## gaseous GeMeCl2⁻, singlet, anion of: dichloro(methyl)germanium
ωB97X-D3(BJ) results
energy of zero-point vibrations: 1.035 eV
harmonic wavenumber of the lowest-frequency vibration: 120 cm^-1
largest harmonic wavenumber: 3146 cm^-1

## gaseous RuF2(CO)⁻, doublet, anion of: carbonyldifluororuthenium
ωB97X-D3(BJ) results
energy of zero-point vibrations: 0.311 eV
harmonic wavenumber of the lowest-frequency vibration: 104 cm^-1
largest harmonic wavenumber: 1957 cm^-1